DFT results

| Formula | Symmetry | Functional | Magnetic moment [μB per atom] |
|---|---|---|---|
| W2ScGe | P42/n | DFT-r2SCAN | 0.00 |